DFT results

PBEsol predicts that tetragonal lutetium chromium oxide (LuCrO₄) (I4₁/a) has a net magnetization of 0.2 μB/atom. r2SCAN predicts that orthorhombic YBS₃ (Pna2₁) has a volume of 19 Å3/atom. r2SCAN gives triclinic copper molybdenum chloride (CuMo₂Cl₇) (P1̄) a mass per unit volume of 3.60 g/cm^3, an energy above the convex hull of competing phases of 22 meV/atom and a cohesive energy per atom of 3.49 eV atom⁻¹. r2SCAN gives monoclinic cesium copper selenide (CsCuSe₄) (P2₁) a net magnetization of 0.0 μB/atom. r2SCAN gives Ca2Ir2AsP (P21) a volume of 21 Å3/atom. r2SCAN gives hexagonal intermetallic Mg₃Ag (P6₃/mmc) a formation energy per atom of -0.1 eV atom⁻¹. r2SCAN predicts that orthorhombic gadolinium ytterbium oxide (Gd₂Yb₅O₈) (Cmmm) has a volume of 15 Å3/atom. HSE06 gives rhombohedral Hg₃Re₂O₈S₂ (R3̄m) a theoretical electronic band gap of 4.9 eV.